[PBEsol + Boltzmann transport with a constant mean free path] Au2Be (space group I4/mmm, no. 139), relaxed using the r2SCAN functional (remark: not checked against measurements): three-axis-averaged transverse orbital Δρ/ρ(0) at Bℓ = 100 T nm (ℓ the mean free path) = 1.3 %, three-axis-averaged transverse orbital Δρ/ρ(0) at Bℓ = 1000 T nm (ℓ the mean free path) = 28 %, longitudinal Lorentz-force magnetoresistance Δρ/ρ0 (three-axis mean, B × mean free path = 100 T nm) = 0.46 %, longitudinal Lorentz-force magnetoresistance Δρ/ρ0 (three-axis mean, B × mean free path = 1000 T nm) = 8.0 %
[r²SCAN with spin–orbit coupling + Boltzmann transport with a constant mean free path] LiZnGe (space group P-6m2, no. 187), relaxed using the r2SCAN functional (remark: not checked against measurements): three-axis-averaged transverse orbital Δρ/ρ(0) at Bℓ = 100 T nm (ℓ the mean free path) = 1.2 %, three-axis-averaged transverse orbital Δρ/ρ(0) at Bℓ = 1000 T nm (ℓ the mean free path) = 39 %, longitudinal Lorentz-force magnetoresistance Δρ/ρ0 (three-axis mean, B × mean free path = 100 T nm) = 0.27 %, longitudinal Lorentz-force magnetoresistance Δρ/ρ0 (three-axis mean, B × mean free path = 1000 T nm) = 7.3 %
[r²SCAN with spin–orbit coupling + Boltzmann transport with a constant mean free path] CaZnGe (space group P63/mmc, no. 194), relaxed using the r2SCAN functional (remark: not checked against measurements): three-axis-averaged transverse orbital Δρ/ρ(0) at Bℓ = 100 T nm (ℓ the mean free path) = 2.5 %, three-axis-averaged transverse orbital Δρ/ρ(0) at Bℓ = 1000 T nm (ℓ the mean free path) = 150 %, longitudinal Lorentz-force magnetoresistance Δρ/ρ0 (three-axis mean, B × mean free path = 100 T nm) = 0.24 %, longitudinal Lorentz-force magnetoresistance Δρ/ρ0 (three-axis mean, B × mean free path = 1000 T nm) = 4.0 %
[LAK + Boltzmann transport with a constant mean free path] V3Ga2N (space group P4132), r2SCAN structure (remark: not checked against measurements; a lower, magnetic state may exist): three-axis-averaged transverse orbital Δρ/ρ(0) at Bℓ = 100 T nm (ℓ the mean free path) = 5.3 %, three-axis-averaged transverse orbital Δρ/ρ(0) at Bℓ = 1000 T nm (ℓ the mean free path) = 110 %, longitudinal Lorentz-force magnetoresistance Δρ/ρ0 (three-axis mean, B × mean free path = 100 T nm) = 1.6 %, longitudinal Lorentz-force magnetoresistance Δρ/ρ0 (three-axis mean, B × mean free path = 1000 T nm) = 19 %
[LAK + Boltzmann transport with a constant mean free path] Ru4Al3B2 (space group P4/mmm, no. 123), relaxed using the r2SCAN functional (remark: not checked against measurements): three-axis-averaged transverse orbital Δρ/ρ(0) at Bℓ = 100 T nm (ℓ the mean free path) = 2.9 %, three-axis-averaged transverse orbital Δρ/ρ(0) at Bℓ = 1000 T nm (ℓ the mean free path) = 70 %, longitudinal Lorentz-force magnetoresistance Δρ/ρ0 (three-axis mean, B × mean free path = 100 T nm) = 0.61 %, longitudinal Lorentz-force magnetoresistance Δρ/ρ0 (three-axis mean, B × mean free path = 1000 T nm) = 7.5 %
[PBEsol + Boltzmann transport with a constant mean free path] LaRh3Ga2 (space group P6/mmm, no. 191), relaxed using the r2SCAN functional (remark: not checked against measurements): three-axis-averaged transverse orbital Δρ/ρ(0) at Bℓ = 100 T nm (ℓ the mean free path) = 1.4 %, three-axis-averaged transverse orbital Δρ/ρ(0) at Bℓ = 1000 T nm (ℓ the mean free path) = 31 %, longitudinal Lorentz-force magnetoresistance Δρ/ρ0 (three-axis mean, B × mean free path = 100 T nm) = 0.77 %, longitudinal Lorentz-force magnetoresistance Δρ/ρ0 (three-axis mean, B × mean free path = 1000 T nm) = 12 %
[r²SCAN + Boltzmann transport with a constant mean free path] Ir3Sn7 (space group Im-3m, no. 229), relaxed using the r2SCAN functional (remark: not checked against measurements): three-axis-averaged transverse orbital Δρ/ρ(0) at Bℓ = 100 T nm (ℓ the mean free path) = 3.8 %, three-axis-averaged transverse orbital Δρ/ρ(0) at Bℓ = 1000 T nm (ℓ the mean free path) = 200 %, longitudinal Lorentz-force magnetoresistance Δρ/ρ0 (three-axis mean, B × mean free path = 100 T nm) = 0.67 %, longitudinal Lorentz-force magnetoresistance Δρ/ρ0 (three-axis mean, B × mean free path = 1000 T nm) = 4.7 %
[r²SCAN + Boltzmann transport with a constant mean free path] PtSn4 (space group Ccce), r2SCAN structure, axes c < a < b (remark: not checked against measurements): three-axis-averaged transverse orbital Δρ/ρ(0) at Bℓ = 100 T nm (ℓ the mean free path) = 5.3 %, three-axis-averaged transverse orbital Δρ/ρ(0) at Bℓ = 1000 T nm (ℓ the mean free path) = 140 %, longitudinal Lorentz-force magnetoresistance Δρ/ρ0 (three-axis mean, B × mean free path = 100 T nm) = 1.7 %, longitudinal Lorentz-force magnetoresistance Δρ/ρ0 (three-axis mean, B × mean free path = 1000 T nm) = 21 %
[LAK + Boltzmann transport with a constant mean free path] NaZn4Sb3 (space group P63/mmc), r2SCAN structure (remark: not checked against measurements; its Fermi surface is small, so slight doping could change this greatly; it has a gap, or nearly one, in some functional, so may be no metal): three-axis-averaged transverse orbital Δρ/ρ(0) at Bℓ = 100 T nm (ℓ the mean free path) = 11 %, three-axis-averaged transverse orbital Δρ/ρ(0) at Bℓ = 1000 T nm (ℓ the mean free path) = 220 %, longitudinal Lorentz-force magnetoresistance Δρ/ρ0 (three-axis mean, B × mean free path = 100 T nm) = 3.7 %, longitudinal Lorentz-force magnetoresistance Δρ/ρ0 (three-axis mean, B × mean free path = 1000 T nm) = 15 %
[r²SCAN with spin–orbit coupling + Boltzmann transport with a constant mean free path] LiMgPdSb (space group F-43m, no. 216), relaxed using the r2SCAN functional (remark: not checked against measurements; the lattice has imaginary phonons at 295 K in one or more functionals): three-axis-averaged transverse orbital Δρ/ρ(0) at Bℓ = 100 T nm (ℓ the mean free path) = 2.9 %, three-axis-averaged transverse orbital Δρ/ρ(0) at Bℓ = 1000 T nm (ℓ the mean free path) = 110 %, longitudinal Lorentz-force magnetoresistance Δρ/ρ0 (three-axis mean, B × mean free path = 100 T nm) = 1.7 %, longitudinal Lorentz-force magnetoresistance Δρ/ρ0 (three-axis mean, B × mean free path = 1000 T nm) = 25 %
[HSE06 + Boltzmann transport with a constant mean free path] BaRh2Ge2 (space group I4/mmm, no. 139), relaxed using the r2SCAN functional (remark: not checked against measurements): three-axis-averaged transverse orbital Δρ/ρ(0) at Bℓ = 100 T nm (ℓ the mean free path) = 0.53 %, three-axis-averaged transverse orbital Δρ/ρ(0) at Bℓ = 1000 T nm (ℓ the mean free path) = 16 %, longitudinal Lorentz-force magnetoresistance Δρ/ρ0 (three-axis mean, B × mean free path = 100 T nm) = 0.15 %, longitudinal Lorentz-force magnetoresistance Δρ/ρ0 (three-axis mean, B × mean free path = 1000 T nm) = 4.7 %
[HSE06 + Boltzmann transport with a constant mean free path] K3Hg11 (space group Immm, no. 71), structure optimized with r2SCAN, axes chosen so that c > b > a (remark: not checked against measurements): three-axis-averaged transverse orbital Δρ/ρ(0) at Bℓ = 100 T nm (ℓ the mean free path) = 7.4 %, three-axis-averaged transverse orbital Δρ/ρ(0) at Bℓ = 1000 T nm (ℓ the mean free path) = 150 %, longitudinal Lorentz-force magnetoresistance Δρ/ρ0 (three-axis mean, B × mean free path = 100 T nm) = 3.8 %, longitudinal Lorentz-force magnetoresistance Δρ/ρ0 (three-axis mean, B × mean free path = 1000 T nm) = 44 %
[r²SCAN with spin–orbit coupling + Boltzmann transport with a constant mean free path] RbGa7 (space group R-3m, no. 166), relaxed using the r2SCAN functional (remark: not checked against measurements): three-axis-averaged transverse orbital Δρ/ρ(0) at Bℓ = 100 T nm (ℓ the mean free path) = 3.0 %, three-axis-averaged transverse orbital Δρ/ρ(0) at Bℓ = 1000 T nm (ℓ the mean free path) = 81 %, longitudinal Lorentz-force magnetoresistance Δρ/ρ0 (three-axis mean, B × mean free path = 100 T nm) = 1.6 %, longitudinal Lorentz-force magnetoresistance Δρ/ρ0 (three-axis mean, B × mean free path = 1000 T nm) = 30 %
[r²SCAN + Boltzmann transport with a constant mean free path] CuAuSn (space group I4/mmm, no. 139), relaxed using the r2SCAN functional (remark: not checked against measurements): three-axis-averaged transverse orbital Δρ/ρ(0) at Bℓ = 100 T nm (ℓ the mean free path) = 1.9 %, three-axis-averaged transverse orbital Δρ/ρ(0) at Bℓ = 1000 T nm (ℓ the mean free path) = 40 %, longitudinal Lorentz-force magnetoresistance Δρ/ρ0 (three-axis mean, B × mean free path = 100 T nm) = 0.65 %, longitudinal Lorentz-force magnetoresistance Δρ/ρ0 (three-axis mean, B × mean free path = 1000 T nm) = 12 %
[HSE06 + Boltzmann transport with a constant mean free path] YIr2Si2 (space group P4/nmm, no. 129), relaxed using the r2SCAN functional (remark: not checked against measurements): three-axis-averaged transverse orbital Δρ/ρ(0) at Bℓ = 100 T nm (ℓ the mean free path) = 2.0 %, three-axis-averaged transverse orbital Δρ/ρ(0) at Bℓ = 1000 T nm (ℓ the mean free path) = 57 %, longitudinal Lorentz-force magnetoresistance Δρ/ρ0 (three-axis mean, B × mean free path = 100 T nm) = 0.65 %, longitudinal Lorentz-force magnetoresistance Δρ/ρ0 (three-axis mean, B × mean free path = 1000 T nm) = 10 %
[LAK + Boltzmann transport with a constant mean free path] C14 SrMg2, relaxed using the r2SCAN functional (remark: not checked against measurements): three-axis-averaged transverse orbital Δρ/ρ(0) at Bℓ = 100 T nm (ℓ the mean free path) = 5.2 %, three-axis-averaged transverse orbital Δρ/ρ(0) at Bℓ = 1000 T nm (ℓ the mean free path) = 100 %, longitudinal Lorentz-force magnetoresistance Δρ/ρ0 (three-axis mean, B × mean free path = 100 T nm) = 2.1 %, longitudinal Lorentz-force magnetoresistance Δρ/ρ0 (three-axis mean, B × mean free path = 1000 T nm) = 24 %
[PBEsol + Boltzmann transport with a constant mean free path] rammelsbergite (nickel diarsenide) (space group Pnnm, no. 58), r2SCAN cell and atomic positions, with b > a > c (remark: not checked against measurements): three-axis-averaged transverse orbital Δρ/ρ(0) at Bℓ = 100 T nm (ℓ the mean free path) = 0.98 %, three-axis-averaged transverse orbital Δρ/ρ(0) at Bℓ = 1000 T nm (ℓ the mean free path) = 35 %, longitudinal Lorentz-force magnetoresistance Δρ/ρ0 (three-axis mean, B × mean free path = 100 T nm) = 0.52 %, longitudinal Lorentz-force magnetoresistance Δρ/ρ0 (three-axis mean, B × mean free path = 1000 T nm) = 16 %
[HSE06 + Boltzmann transport with a constant mean free path] L21 Cu2HfAl, relaxed using the r2SCAN functional (remark: not checked against measurements): three-axis-averaged transverse orbital Δρ/ρ(0) at Bℓ = 100 T nm (ℓ the mean free path) = 0.20 %, three-axis-averaged transverse orbital Δρ/ρ(0) at Bℓ = 1000 T nm (ℓ the mean free path) = 11 %, longitudinal Lorentz-force magnetoresistance Δρ/ρ0 (three-axis mean, B × mean free path = 100 T nm) = 0.28 %, longitudinal Lorentz-force magnetoresistance Δρ/ρ0 (three-axis mean, B × mean free path = 1000 T nm) = 14 %
[LAK + Boltzmann transport with a constant mean free path] SrIn (space group Fdd2), r2SCAN structure, axes c < a < b (remark: not checked against measurements; its Fermi surface is small, so slight doping could change this greatly): three-axis-averaged transverse orbital Δρ/ρ(0) at Bℓ = 100 T nm (ℓ the mean free path) = 4.0 %, three-axis-averaged transverse orbital Δρ/ρ(0) at Bℓ = 1000 T nm (ℓ the mean free path) = 140 %, longitudinal Lorentz-force magnetoresistance Δρ/ρ0 (three-axis mean, B × mean free path = 100 T nm) = 1.4 %, longitudinal Lorentz-force magnetoresistance Δρ/ρ0 (three-axis mean, B × mean free path = 1000 T nm) = 23 %
[PBEsol + Boltzmann transport with a constant mean free path] Rh (space group Fm-3m), r2SCAN structure (remark: not checked against measurements): three-axis-averaged transverse orbital Δρ/ρ(0) at Bℓ = 100 T nm (ℓ the mean free path) = 0.61 %, three-axis-averaged transverse orbital Δρ/ρ(0) at Bℓ = 1000 T nm (ℓ the mean free path) = 19 %, longitudinal Lorentz-force magnetoresistance Δρ/ρ0 (three-axis mean, B × mean free path = 100 T nm) = 0.32 %, longitudinal Lorentz-force magnetoresistance Δρ/ρ0 (three-axis mean, B × mean free path = 1000 T nm) = 8.7 %
[HSE06 + Boltzmann transport with a constant mean free path] C15 CsBi2, relaxed using the r2SCAN functional (remark: not checked against measurements; without dispersion, so weakly bound layers or chains may lie too far apart): three-axis-averaged transverse orbital Δρ/ρ(0) at Bℓ = 100 T nm (ℓ the mean free path) = 3.6 %, three-axis-averaged transverse orbital Δρ/ρ(0) at Bℓ = 1000 T nm (ℓ the mean free path) = 75 %, longitudinal Lorentz-force magnetoresistance Δρ/ρ0 (three-axis mean, B × mean free path = 100 T nm) = 2.5 %, longitudinal Lorentz-force magnetoresistance Δρ/ρ0 (three-axis mean, B × mean free path = 1000 T nm) = 48 %
[PBEsol + Boltzmann transport with a constant mean free path] hafnium indium carbide MAX phase, relaxed using the r2SCAN functional (remark: not checked against measurements): three-axis-averaged transverse orbital Δρ/ρ(0) at Bℓ = 100 T nm (ℓ the mean free path) = 1.3 %, three-axis-averaged transverse orbital Δρ/ρ(0) at Bℓ = 1000 T nm (ℓ the mean free path) = 51 %, longitudinal Lorentz-force magnetoresistance Δρ/ρ0 (three-axis mean, B × mean free path = 100 T nm) = 0.23 %, longitudinal Lorentz-force magnetoresistance Δρ/ρ0 (three-axis mean, B × mean free path = 1000 T nm) = 4.7 %
[HSE06 + Boltzmann transport with a constant mean free path] SrSn (space group Cmcm), r2SCAN structure, axes c < a < b (remark: not checked against measurements): three-axis-averaged transverse orbital Δρ/ρ(0) at Bℓ = 100 T nm (ℓ the mean free path) = 1.0 %, three-axis-averaged transverse orbital Δρ/ρ(0) at Bℓ = 1000 T nm (ℓ the mean free path) = 41 %, longitudinal Lorentz-force magnetoresistance Δρ/ρ0 (three-axis mean, B × mean free path = 100 T nm) = 0.37 %, longitudinal Lorentz-force magnetoresistance Δρ/ρ0 (three-axis mean, B × mean free path = 1000 T nm) = 7.7 %
[r²SCAN + Boltzmann transport with a constant mean free path] NbPtGe (space group Pnma, no. 62), r2SCAN cell and atomic positions, with c > a > b (remark: not checked against measurements): three-axis-averaged transverse orbital Δρ/ρ(0) at Bℓ = 100 T nm (ℓ the mean free path) = 2.7 %, three-axis-averaged transverse orbital Δρ/ρ(0) at Bℓ = 1000 T nm (ℓ the mean free path) = 76 %, longitudinal Lorentz-force magnetoresistance Δρ/ρ0 (three-axis mean, B × mean free path = 100 T nm) = 1.8 %, longitudinal Lorentz-force magnetoresistance Δρ/ρ0 (three-axis mean, B × mean free path = 1000 T nm) = 38 %